Ga2Al4SbPAs4 in #21; GFN1-xTB (tight binding); bulk modulus: 65 GPa
ZrTi2N3 in #12; r²SCAN; computed band gap: 0.0 eV
ordered KTa0.5Nb0.5O3 in #225; LDA; volume: 12 Å³/atom
ordered Ta1.5Nb1.5CB2 in #164, substitutional Cl on the C site (Cl_C), 1 in 6; r²SCAN; density of states within about 0.4 eV of the Fermi level: 0.264 states/eV per atom